Relaxed structures from a DFT study of the asymmetric 56.4° tilt grain boundary about [111], (-5 9 -4)/(-18 7 11) in fcc Cu

They can include metastable forms and reference structures, such as a clean host or a free molecule. Learned potentials proposed many of the starting structures, and made any amorphous part.

A form of the boundary (Cu408), relaxed in r2SCAN:
408
Lattice="6.1932 0 -0.0044 -2.0644 22.872 0.0122 1.9219 -2.0428 33.2384" pbc="T T T"
Cu 3.097 0 0
Cu 3.011 2.553 0.12
Cu -0.957 13.946 0.225
Cu 2.967 5.088 0.267
Cu -0.904 16.461 0.424
Cu 2.99 7.607 0.458
Cu -0.912 18.99 0.566
Cu 0.997 1.21 0.75
Cu 3.054 10.121 0.676
Cu -0.979 21.53 0.664
Cu 0.925 3.763 0.855
Cu 3.13 12.635 0.896
Cu 0.913 6.324 0.991
Cu 3.199 15.156 1.099
Cu 0.958 8.862 1.187
Cu 3.23 17.685 1.255
Cu 1.028 11.383 1.412
Cu 3.193 20.222 1.362
Cu 3.108 22.775 1.446
Cu 5.082 2.459 1.54
Cu 1.104 13.895 1.641
Cu 5.034 5.014 1.664
Cu 5.051 7.544 1.854
Cu 1.163 16.403 1.852
Cu 1.163 18.915 2.007
Cu 5.107 10.06 2.079
Cu 1.099 21.448 2.12
Cu 3.072 1.129 2.241
Cu -1.013 12.572 2.312
Cu 2.997 3.679 2.396
Cu -0.941 15.081 2.523
Cu 2.997 6.214 2.595
Cu -0.897 17.588 2.689
Cu 3.036 8.736 2.814
Cu -0.923 20.104 2.793
Cu 0.976 2.311 2.934
Cu -1.001 22.634 2.858
Cu 0.935 4.915 3.022
Cu 3.094 11.255 3.033
Cu 0.948 7.472 3.204
Cu 3.162 13.773 3.239
Cu 0.996 10.004 3.437
Cu 3.222 16.292 3.417
Cu 3.237 18.806 3.52
Cu 5.145 1.023 3.637
Cu 3.177 21.341 3.57
Cu 5.076 3.609 3.73
Cu 1.061 12.526 3.685
Cu 5.078 6.148 3.925
Cu 1.13 15.041 3.925
Cu 1.18 17.546 4.132
Cu 5.111 8.671 4.154
Cu 1.157 20.046 4.256
Cu 5.157 11.19 4.389
Cu 1.081 22.575 4.358
Cu 3.066 2.254 4.53
Cu -0.983 13.706 4.619
Cu 3.099 4.794 4.779
Cu -0.926 16.211 4.823
Cu 1.052 0.851 5.026
Cu 1.013 3.525 4.994
Cu 3.137 7.322 5.028
Cu -0.89 18.7 4.955
Cu -0.936 21.205 5.006
Cu 1.032 6.077 5.155
Cu 3.167 9.849 5.251
Cu 1.062 8.597 5.383
Cu 3.198 12.378 5.459
Cu 1.094 11.117 5.639
Cu 3.227 14.908 5.643
Cu 3.234 19.934 5.75
Cu 3.163 22.472 5.748
Cu 5.205 2.222 5.762
Cu 3.255 17.432 5.786
Cu 1.13 13.642 5.903
Cu 5.26 4.753 5.982
Cu 5.303 7.264 6.223
Cu 1.166 16.174 6.163
Cu 1.196 18.695 6.4
Cu 5.327 9.779 6.462
Cu 1.142 21.179 6.492
Cu 3.198 0.836 6.65
Cu 5.341 12.299 6.701
Cu 1.215 2.208 6.937
Cu -0.85 14.821 6.932
Cu 3.384 3.351 6.989
Cu 1.331 4.707 7.077
Cu -0.862 17.33 7.138
Cu -0.91 19.801 7.201
Cu -0.921 22.277 7.207
Cu 3.474 5.874 7.279
Cu 1.389 7.187 7.293
Cu 3.507 8.403 7.52
Cu 1.407 9.678 7.54
Cu 3.51 10.937 7.74
Cu 5.436 0.931 7.764
Cu 1.403 12.185 7.803
Cu 3.2 21.122 7.903
Cu 5.596 3.417 8.028
Cu 3.494 13.484 7.951
Cu 1.374 14.711 8.075
Cu 3.446 16.051 8.129
Cu 3.343 18.641 8.248
Cu 5.696 5.885 8.274
Cu 1.308 17.259 8.36
Cu 5.73 8.358 8.513
Cu 1.106 19.861 8.666
Cu 3.477 -0.478 8.751
Cu -0.462 10.84 8.75
Cu 1.535 0.981 8.884
Cu 1.796 3.363 9.009
Cu -0.482 13.331 8.992
Cu 1.855 5.776 9.233
Cu -0.537 15.819 9.237
Cu 3.83 1.943 9.28
Cu 1.879 8.225 9.47
Cu -0.648 18.28 9.488
Cu -1.333 20.588 9.508
Cu 3.964 4.421 9.575
Cu 1.891 10.705 9.711
Cu 5.794 -0.057 9.846
Cu 4.003 6.903 9.815
Cu 1.896 13.212 9.956
Cu 4.018 9.393 10.051
Cu 1.904 15.747 10.207
Cu 5.99 2.764 10.29
Cu 4.022 11.889 10.296
Cu 1.938 18.308 10.458
Cu 6.027 5.393 10.609
Cu 4.02 14.384 10.563
Cu -0.067 22.199 10.605
Cu 2.138 20.83 10.702
Cu 6.041 7.935 10.869
Cu 4.028 16.862 10.893
Cu 1.95 1.78 11.024
Cu -0.141 10.455 11.12
Cu 1.92 4.219 11.239
Cu 4.013 0.412 11.353
Cu -0.129 12.965 11.367
Cu 4.068 19.301 11.376
Cu 1.924 6.691 11.475
Cu -0.108 15.466 11.621
Cu 4.005 2.892 11.703
Cu 1.936 9.179 11.715
Cu -0.064 17.954 11.893
Cu 4.086 21.778 11.936
Cu 3.983 5.368 11.982
Cu 1.953 11.68 11.956
Cu 3.987 7.852 12.231
Cu 1.977 14.188 12.207
Cu -0.027 20.431 12.246
Cu 6.064 1.417 12.301
Cu 4.002 10.34 12.477
Cu 2.013 16.694 12.481
Cu 6.05 3.943 12.616
Cu 4.023 12.83 12.731
Cu 2.033 19.183 12.806
Cu 1.961 0.14 12.876
Cu 6.045 6.462 12.902
Cu 4.057 15.316 13.01
Cu 1.925 2.67 13.247
Cu 6.059 8.97 13.156
Cu 1.977 21.649 13.234
Cu -0.11 11.47 13.411
Cu 4.101 17.791 13.359
Cu 1.918 5.163 13.51
Cu 3.998 1.313 13.699
Cu -0.075 13.965 13.668
Cu 1.929 7.653 13.761
Cu 4.091 20.265 13.802
Cu -0.03 16.454 13.948
Cu 3.983 3.824 14.043
Cu 1.954 10.146 14.007
Cu 6.069 -0.081 14.25
Cu 3.985 6.316 14.325
Cu 1.986 12.64 14.257
Cu -0.011 18.943 14.272
Cu 2.025 15.133 14.526
Cu 6.039 2.444 14.623
Cu 4.005 8.803 14.58
Cu -0.073 21.43 14.707
Cu 4.035 11.29 14.831
Cu 2.056 17.628 14.835
Cu 6.041 4.951 14.933
Cu 4.071 13.776 15.09
Cu 1.923 1.103 15.164
Cu 6.061 7.45 15.208
Cu 2.031 20.121 15.215
Cu 4.109 16.264 15.379
Cu 1.907 3.626 15.528
Cu 6.09 9.943 15.46
Cu 4.012 -0.251 15.64
Cu -0.068 12.435 15.719
Cu 4.12 18.758 15.743
Cu 1.924 6.119 15.816
Cu 3.972 2.266 16.045
Cu -0.031 14.926 15.987
Cu 1.954 8.608 16.075
Cu 4.063 21.274 16.165
Cu 1.987 11.096 16.326
Cu -0.003 17.423 16.285
Cu 3.978 4.769 16.379
Cu 6.049 0.92 16.589
Cu 2.021 13.584 16.582
Cu 4.005 7.261 16.659
Cu -0.022 19.925 16.652
Cu 4.039 9.749 16.915
Cu 2.049 16.075 16.861
Cu 6.03 3.422 16.956
Cu 1.963 -0.43 17.076
Cu 4.072 12.237 17.165
Cu 2.055 18.579 17.196
Cu 6.058 5.918 17.254
Cu 4.103 14.726 17.424
Cu 1.907 2.087 17.498
Cu 6.095 8.41 17.522
Cu 2.015 21.096 17.601
Cu 4.119 17.219 17.713
Cu 6.13 10.901 17.776
Cu 1.918 4.581 17.862
Cu 3.996 0.724 18.025
Cu -0.034 13.394 18.032
Cu 4.104 19.742 18.077
Cu 1.956 7.069 18.151
Cu -0.014 15.893 18.308
Cu 3.971 3.216 18.405
Cu 1.992 9.555 18.41
Cu 6.1 -0.586 18.534
Cu -0.013 18.401 18.618
Cu 4.002 5.711 18.715
Cu 2.022 12.042 18.66
Cu 2.042 14.529 18.916
Cu 6.038 1.902 18.969
Cu 4.041 8.205 18.983
Cu -0.043 20.926 18.991
Cu 4.073 10.698 19.234
Cu 2.044 17.021 19.197
Cu 6.056 4.391 19.293
Cu 1.935 0.579 19.439
Cu 4.098 13.192 19.479
Cu 2.029 19.532 19.542
Cu 6.102 6.879 19.573
Cu 4.109 15.682 19.731
Cu 6.136 9.375 19.83
Cu 1.926 3.054 19.881
Cu 4.05 -0.804 20.007
Cu 4.102 18.175 19.994
Cu 6.161 11.875 20.08
Cu 1.97 5.529 20.23
Cu -0.018 14.383 20.338
Cu 3.994 1.662 20.435
Cu 4.065 20.704 20.364
Cu 2.004 8.014 20.51
Cu -0.023 16.902 20.624
Cu 4.014 4.151 20.759
Cu 2.025 10.504 20.764
Cu -0.037 19.428 20.939
Cu 6.054 0.414 20.994
Cu 4.05 6.657 21.034
Cu 2.039 12.993 21.009
Cu 1.941 -0.934 21.305
Cu 6.091 2.89 21.347
Cu 4.074 9.165 21.285
Cu 2.044 15.477 21.259
Cu 4.091 11.665 21.526
Cu 2.022 17.953 21.538
Cu 6.135 5.379 21.62
Cu 4.103 14.154 21.765
Cu 1.958 1.544 21.864
Cu 6.155 7.88 21.873
Cu 2.013 20.432 21.888
Cu 4.107 16.626 22.002
Cu 6.167 10.39 22.121
Cu 4.077 19.065 22.217
Cu 1.999 3.982 22.348
Cu 6.179 12.909 22.368
Cu 3.889 0.015 22.538
Cu 6.094 -1.355 22.636
Cu 0 15.452 22.631
Cu 2.007 6.461 22.678
Cu 4.089 2.536 22.782
Cu 2.005 8.956 22.945
Cu 4.123 5.098 23.034
Cu 0.037 18.081 22.951
Cu 2.009 11.452 23.19
Cu 4.131 7.632 23.284
Cu 2.024 13.942 23.426
Cu 0.233 20.901 23.395
Cu 4.135 10.14 23.53
Cu 7.36 0.257 23.733
Cu 2.063 16.424 23.665
Cu 6.675 2.565 23.752
Cu 4.148 12.62 23.771
Cu 6.564 5.026 24.003
Cu 4.172 15.069 24.008
Cu 2.197 18.902 23.961
Cu 6.509 7.513 24.249
Cu 4.231 17.482 24.232
Cu 4.492 19.864 24.356
Cu 6.488 10.004 24.49
Cu 2.55 21.323 24.49
Cu 4.921 0.984 24.575
Cu 0.297 12.487 24.728
Cu 4.719 3.586 24.88
Cu 2.684 2.204 24.993
Cu 0.33 14.959 24.966
Cu 2.58 4.794 25.111
Cu 4.653 6.134 25.166
Cu 0.431 17.428 25.213
Cu 2.826 -0.278 25.338
Cu 2.533 7.361 25.29
Cu 4.624 8.659 25.438
Cu 2.517 9.908 25.5
Cu 0.591 19.914 25.477
Cu 4.62 11.167 25.701
Cu 2.52 12.442 25.72
Cu 4.638 13.658 25.947
Cu 6.948 -1.432 26.033
Cu 6.937 1.044 26.04
Cu 2.552 14.971 25.961
Cu 6.889 3.515 26.103
Cu 4.696 16.138 26.163
Cu 6.877 6.024 26.309
Cu 2.643 17.493 26.252
Cu 4.812 18.637 26.303
Cu 0.686 8.546 26.54
Cu 2.829 20.008 26.591
Cu 4.885 -0.334 26.749
Cu 4.831 2.149 26.84
Cu 0.699 11.066 26.778
Cu 0.724 13.581 27.018
Cu 4.861 4.671 27.078
Cu 4.897 7.203 27.338
Cu 0.766 16.092 27.259
Cu 2.864 -1.627 27.493
Cu 2.792 0.911 27.491
Cu 2.771 3.413 27.454
Cu 0.822 18.623 27.479
Cu 2.8 5.937 27.598
Cu 4.932 9.728 27.602
Cu 2.829 8.467 27.782
Cu 4.965 12.248 27.858
Cu 2.859 10.996 27.99
Cu 4.995 14.768 28.086
Cu 6.962 -0.36 28.235
Cu 2.89 13.523 28.213
Cu 5.014 17.32 28.247
Cu 4.974 19.994 28.215
Cu 6.917 2.145 28.286
Cu 6.953 4.634 28.418
Cu 2.928 16.051 28.462
Cu 7.009 7.139 28.622
Cu 2.96 18.591 28.711
Cu 4.946 -1.73 28.882
Cu 0.87 9.655 28.852
Cu 4.87 0.799 28.985
Cu 4.847 3.299 29.109
Cu 0.916 12.174 29.087
Cu 4.896 5.804 29.316
Cu 0.948 14.697 29.316
Cu 0.951 17.236 29.511
Cu 4.966 8.318 29.556
Cu 0.881 19.822 29.604
Cu 2.85 -0.496 29.671
Cu 2.789 2.039 29.721
Cu 2.804 4.553 29.824
Cu 5.03 10.84 29.804
Cu 2.865 7.072 30.002
Cu 5.079 13.372 30.036
Cu 2.933 9.589 30.208
Cu 5.092 15.93 30.219
Cu 5.051 18.534 30.307
Cu 7.028 -1.789 30.383
Cu 6.95 0.741 30.448
Cu 2.991 12.109 30.427
Cu 6.924 3.257 30.551
Cu 3.03 14.631 30.646
Cu 6.967 5.764 30.718
Cu 3.03 17.166 30.845
Cu 7.04 8.273 30.928
Cu 2.955 19.716 31
Cu 4.928 -0.603 31.12
Cu 4.864 1.93 31.234
Cu 0.92 10.784 31.162
Cu 4.864 4.442 31.389
Cu 0.976 13.301 31.386
Cu 4.922 6.95 31.599
Cu 0.993 15.831 31.577
Cu 0.945 18.386 31.701
Cu 2.919 -1.93 31.795
Cu 4.998 9.462 31.828
Cu 2.834 0.622 31.879
Cu 2.797 3.16 31.985
Cu 2.827 5.689 32.141
Cu 5.069 11.983 32.054
Cu 5.114 14.521 32.25
Cu 2.897 8.21 32.345
Cu 5.102 17.081 32.385
Cu 5.03 19.635 32.491
Cu 7.005 -0.686 32.577
Cu 2.973 10.724 32.565
Cu 6.938 1.854 32.675
Cu 6.93 4.384 32.817
Cu 3.037 13.238 32.783
Cu 6.984 6.899 33.016
Cu 3.06 15.757 32.974
Cu 3.016 18.292 33.12
Cu 0.89 9.393 33.238

A form of the boundary (Cu388), relaxed in r2SCAN:
388
Lattice="6.1932 0 0.0022 -2.0644 22.872 -0.0004 0.7012 10.5985 31.6848" pbc="T T T"
Cu 3.097 0 0
Cu -1.032 11.436 0
Cu 1.129 20.363 0.028
Cu 3.002 5.049 0.098
Cu 3.041 7.588 0.311
Cu -0.996 13.975 0.264
Cu -0.959 16.52 0.498
Cu 3.082 10.126 0.564
Cu -0.936 19.059 0.674
Cu 0.97 1.218 0.761
Cu 0.925 3.725 0.815
Cu 3.119 12.664 0.828
Cu -0.975 21.576 0.764
Cu 0.96 6.254 0.997
Cu 3.154 15.205 1.083
Cu 1.006 8.791 1.231
Cu 3.18 17.74 1.31
Cu 5.062 2.39 1.449
Cu 3.091 22.738 1.44
Cu 1.045 11.329 1.488
Cu 3.175 20.255 1.467
Cu 5.078 4.949 1.559
Cu 1.078 13.868 1.747
Cu 5.124 7.493 1.765
Cu 5.166 10.026 2.022
Cu 1.103 16.41 1.986
Cu 3.024 1.094 2.172
Cu 2.993 3.649 2.175
Cu 1.111 18.949 2.177
Cu -0.995 12.561 2.29
Cu 1.078 21.472 2.281
Cu 3.035 6.187 2.354
Cu -0.97 15.103 2.546
Cu 3.082 8.713 2.598
Cu -0.959 17.644 2.773
Cu 3.118 11.242 2.863
Cu -0.973 20.165 2.936
Cu 0.935 2.307 3.001
Cu -1.043 22.667 2.985
Cu 0.97 4.835 3.121
Cu 3.146 13.779 3.129
Cu 1.017 7.369 3.324
Cu 3.161 16.325 3.386
Cu 5.098 3.549 3.593
Cu 1.052 9.898 3.567
Cu 3.152 18.871 3.617
Cu 3.018 23.826 3.595
Cu 5.14 6.089 3.774
Cu 1.077 12.43 3.823
Cu 3.105 21.384 3.758
Cu 5.181 8.606 4.027
Cu 1.094 14.969 4.072
Cu 3.034 2.314 4.253
Cu 5.209 11.126 4.297
Cu 1.093 17.519 4.296
Cu 3.066 4.805 4.387
Cu 1.068 20.08 4.489
Cu 0.973 22.649 4.533
Cu 3.102 7.299 4.619
Cu -0.967 13.657 4.566
Cu -0.962 16.193 4.821
Cu 3.129 9.804 4.879
Cu -0.981 18.728 5.047
Cu 3.147 12.329 5.148
Cu -1.034 21.242 5.182
Cu -1.128 23.718 5.245
Cu 1.066 3.377 5.348
Cu 3.156 14.873 5.417
Cu 1.097 5.92 5.502
Cu 5.12 2.156 5.602
Cu 5.167 4.667 5.735
Cu 1.111 8.442 5.731
Cu 3.147 17.441 5.679
Cu 3.089 20.056 5.936
Cu 5.18 7.162 5.986
Cu 1.122 10.962 5.98
Cu 2.842 22.631 6.078
Cu 1.124 13.487 6.226
Cu 5.193 9.667 6.258
Cu 5.202 12.182 6.533
Cu 1.119 16.021 6.453
Cu 0.815 24.656 6.522
Cu 2.813 4.475 6.727
Cu 1.091 18.572 6.659
Cu 5.205 14.701 6.805
Cu 0.947 21.159 6.861
Cu 2.821 7.02 6.981
Cu -0.993 17.213 7.065
Cu 2.817 9.544 7.249
Cu -1.046 19.699 7.297
Cu -1.418 22.125 7.401
Cu 2.8 12.061 7.522
Cu 4.681 3.206 7.587
Cu -1.562 24.636 7.561
Cu 0.597 4.372 7.774
Cu 2.765 14.574 7.791
Cu 4.703 5.687 7.85
Cu 0.611 6.915 8.022
Cu 4.704 8.189 8.118
Cu 2.714 17.082 8.054
Cu 0.607 9.442 8.303
Cu 2.652 19.57 8.314
Cu 0.471 23.246 8.336
Cu 4.693 10.705 8.391
Cu 0.593 11.962 8.597
Cu 2.547 21.998 8.639
Cu 2.462 2.956 8.668
Cu 4.669 13.222 8.661
Cu 0.567 14.475 8.904
Cu 4.633 15.736 8.923
Cu 2.476 5.519 8.973
Cu 0.533 16.974 9.229
Cu 4.597 18.244 9.178
Cu 2.45 24.411 9.196
Cu 2.484 8.051 9.255
Cu 4.578 20.74 9.428
Cu 2.481 10.571 9.541
Cu 0.502 19.449 9.591
Cu 4.457 4.159 9.704
Cu 4.542 23.203 9.678
Cu 2.472 13.085 9.829
Cu -1.73 25.712 9.928
Cu 4.474 6.69 9.994
Cu 2.463 15.587 10.119
Cu 0.35 5.371 10.218
Cu 0.439 21.837 10.25
Cu 4.482 9.211 10.276
Cu 2.464 18.07 10.412
Cu 0.364 7.894 10.506
Cu 4.483 11.728 10.56
Cu 0.362 24.345 10.618
Cu 2.479 20.518 10.746
Cu 0.368 10.411 10.807
Cu 4.488 14.241 10.844
Cu 2.356 3.993 10.959
Cu 0.37 12.917 11.119
Cu 4.507 16.744 11.124
Cu 2.463 22.971 11.142
Cu 2.367 6.522 11.264
Cu 0.38 15.41 11.44
Cu 4.545 19.235 11.404
Cu 2.407 25.472 11.523
Cu 2.377 9.042 11.559
Cu 4.539 21.709 11.721
Cu 0.403 17.889 11.779
Cu 4.445 5.158 11.892
Cu 2.383 11.553 11.86
Cu 4.493 24.201 12.019
Cu 4.453 7.689 12.193
Cu 2.394 14.052 12.164
Cu 0.415 20.34 12.205
Cu -1.748 26.704 12.32
Cu 4.459 10.208 12.491
Cu 2.421 16.539 12.471
Cu 0.319 6.348 12.619
Cu 0.387 22.842 12.594
Cu 4.466 12.716 12.794
Cu 2.457 19.01 12.792
Cu 0.328 8.863 12.921
Cu 0.34 25.348 12.933
Cu 4.482 15.214 13.098
Cu 2.458 21.487 13.141
Cu 0.333 11.37 13.234
Cu 2.378 4.992 13.259
Cu 4.512 17.702 13.402
Cu 2.436 23.983 13.489
Cu 2.382 7.508 13.565
Cu 0.343 13.866 13.552
Cu 4.523 20.181 13.727
Cu 2.407 26.496 13.821
Cu 2.387 10.02 13.874
Cu 0.365 16.351 13.876
Cu 4.465 6.153 14.149
Cu 4.509 22.674 14.051
Cu 2.392 12.522 14.189
Cu 0.387 18.826 14.225
Cu 4.486 25.175 14.366
Cu 4.466 8.672 14.459
Cu 2.406 15.013 14.507
Cu 0.385 21.318 14.579
Cu -1.724 27.683 14.671
Cu 4.464 11.182 14.776
Cu 2.432 17.494 14.826
Cu 0.369 23.823 14.92
Cu 0.339 7.323 14.974
Cu 4.466 13.681 15.101
Cu 2.447 19.977 15.153
Cu 0.353 26.334 15.242
Cu 0.336 9.831 15.286
Cu 4.483 16.17 15.425
Cu 2.445 22.472 15.485
Cu 2.409 5.979 15.561
Cu 0.333 12.331 15.607
Cu 4.503 18.65 15.753
Cu 2.437 24.979 15.809
Cu 2.405 8.492 15.875
Cu 0.339 14.821 15.932
Cu 4.508 21.14 16.077
Cu 2.432 27.492 16.123
Cu 2.397 10.999 16.199
Cu 0.358 17.301 16.259
Cu 4.489 7.137 16.442
Cu 4.505 23.64 16.398
Cu 2.394 13.494 16.531
Cu 0.375 19.79 16.583
Cu 4.502 26.148 16.71
Cu 4.472 9.648 16.764
Cu 2.409 15.977 16.858
Cu 0.377 22.289 16.908
Cu 0.372 5.788 17.011
Cu 4.456 12.153 17.105
Cu 2.436 18.458 17.177
Cu 0.376 24.799 17.226
Cu 0.356 8.296 17.318
Cu 4.454 14.645 17.46
Cu 2.45 20.949 17.495
Cu 0.377 27.318 17.535
Cu 0.333 10.797 17.633
Cu 4.477 17.12 17.809
Cu 2.455 23.451 17.811
Cu 2.434 6.975 17.863
Cu 0.318 13.29 17.957
Cu 4.499 19.605 18.132
Cu 2.459 25.963 18.119
Cu 2.406 9.488 18.195
Cu 0.33 15.769 18.282
Cu 2.463 28.479 18.425
Cu 2.384 11.984 18.544
Cu 4.508 22.101 18.451
Cu 0.36 18.257 18.586
Cu 4.501 8.123 18.752
Cu 4.513 24.608 18.763
Cu 2.384 14.461 18.892
Cu 0.376 20.755 18.891
Cu 4.454 10.629 19.09
Cu 4.522 27.123 19.065
Cu 2.42 16.932 19.214
Cu 0.382 23.263 19.193
Cu 6.589 6.767 19.365
Cu 4.426 13.131 19.479
Cu 2.447 19.419 19.52
Cu 0.388 25.782 19.491
Cu 0.348 9.27 19.666
Cu 2.458 21.918 19.824
Cu 0.396 28.313 19.792
Cu 4.438 15.582 19.905
Cu 0.303 11.762 19.963
Cu 2.464 24.429 20.125
Cu 2.435 7.999 20.161
Cu 4.462 18.061 20.244
Cu 0.297 14.236 20.28
Cu 2.474 26.949 20.421
Cu 2.378 10.5 20.542
Cu 0.334 16.727 20.561
Cu 4.472 20.554 20.566
Cu 2.485 29.478 20.725
Cu 0.354 19.23 20.841
Cu 2.362 12.953 20.938
Cu 4.473 23.06 20.877
Cu 4.479 9.126 21.067
Cu 0.358 21.743 21.125
Cu 4.477 25.577 21.179
Cu 2.377 15.401 21.272
Cu 4.403 11.634 21.434
Cu 0.359 24.26 21.409
Cu 4.491 28.1 21.467
Cu 2.378 17.884 21.566
Cu 0.368 26.781 21.691
Cu 6.571 7.759 21.756
Cu 2.37 20.386 21.855
Cu 0.299 10.268 22.007
Cu 0.385 29.312 21.981
Cu 4.339 14.022 22.093
Cu 2.361 22.9 22.144
Cu 0.263 12.731 22.257
Cu 2.357 25.42 22.429
Cu 2.391 9.06 22.488
Cu 0.244 15.227 22.507
Cu 4.308 16.497 22.456
Cu 2.366 27.952 22.711
Cu 0.208 17.735 22.761
Cu 4.274 18.996 22.781
Cu 2.295 11.473 23.046
Cu 0.173 20.249 23.024
Cu 2.379 30.515 23.017
Cu 4.248 21.509 23.087
Cu 4.37 10.225 23.349
Cu 0.149 22.766 23.294
Cu 2.189 13.901 23.371
Cu 4.234 24.029 23.381
Cu 2.128 16.389 23.631
Cu 0.137 25.282 23.566
Cu 4.23 26.556 23.662
Cu 0.139 27.784 23.834
Cu 2.076 18.897 23.893
Cu 4.245 29.099 23.911
Cu 6.404 8.835 24.124
Cu 0.16 30.265 24.097
Cu 2.042 21.41 24.163
Cu 6.259 11.346 24.284
Cu 5.887 13.772 24.387
Cu 2.024 23.927 24.435
Cu 5.834 16.258 24.619
Cu 2.02 26.451 24.703
Cu 3.894 12.312 24.823
Cu -0.364 18.77 24.88
Cu 3.75 14.899 25.025
Cu 2.028 28.996 24.957
Cu 4.027 8.815 25.163
Cu 3.723 17.45 25.232
Cu -0.361 21.289 25.151
Cu -0.352 23.804 25.427
Cu 3.717 19.984 25.458
Cu 1.999 10.84 25.607
Cu 1.752 13.415 25.749
Cu 3.72 22.509 25.705
Cu -0.339 26.309 25.699
Cu -0.325 28.804 25.949
Cu 1.694 16.03 26.005
Cu 3.73 25.029 25.953
Cu -0.279 31.315 26.082
Cu 3.745 27.551 26.182
Cu 1.686 18.598 26.267
Cu 3.775 30.094 26.337
Cu 5.969 9.753 26.44
Cu 5.875 12.229 26.503
Cu 1.695 21.142 26.536
Cu 5.822 14.743 26.638
Cu 1.713 23.667 26.805
Cu 5.803 17.278 26.863
Cu 5.808 19.814 27.119
Cu 1.74 26.172 27.066
Cu 3.869 10.822 27.151
Cu 3.774 13.391 27.196
Cu 1.775 28.666 27.297
Cu 3.748 15.952 27.388
Cu -0.367 22.345 27.387
Cu 1.807 31.157 27.432
Cu 3.748 18.502 27.612
Cu -0.34 24.865 27.658
Cu 1.736 12.087 27.926
Cu 3.764 21.041 27.861
Cu -0.299 27.382 27.911
Cu 1.823 9.645 28.09
Cu 1.69 14.6 28.067
Cu 3.789 23.573 28.117
Cu -0.257 29.922 28.091
Cu 1.681 17.146 28.298
Cu 3.825 26.102 28.361
Cu 1.696 19.692 28.555
Cu 3.871 28.636 28.564
Cu 5.884 10.804 28.699
Cu 5.814 13.306 28.749
Cu 3.907 31.164 28.684
Cu 1.723 22.229 28.821
Cu 5.801 15.827 28.912
Cu 5.811 18.368 29.138
Cu 1.759 24.758 29.086
Cu 1.806 27.284 29.331
Cu 3.763 11.999 29.403
Cu 5.836 20.91 29.394
Cu 3.73 14.522 29.507
Cu 1.848 29.822 29.51
Cu 1.818 32.377 29.512
Cu 3.738 17.061 29.698
Cu -0.324 23.445 29.662
Cu 3.764 19.603 29.938
Cu -0.283 25.978 29.919
Cu -0.237 28.522 30.125
Cu 1.75 10.733 30.244
Cu 1.667 13.216 30.217
Cu 3.796 22.142 30.197
Cu -0.221 31.081 30.235
Cu 1.661 15.731 30.374
Cu 3.835 24.68 30.454
Cu 1.688 18.266 30.601
Cu 3.881 27.217 30.688
Cu 5.816 11.895 30.92
Cu 1.723 20.807 30.856
Cu 3.916 29.746 30.869
Cu 3.872 32.253 30.924
Cu 5.777 14.412 31.01
Cu 1.76 23.345 31.12
Cu 5.8 16.951 31.186
Cu 5.837 19.496 31.421
Cu 1.8 25.883 31.374
Cu 1.839 28.422 31.587
Cu 3.713 13.108 31.656
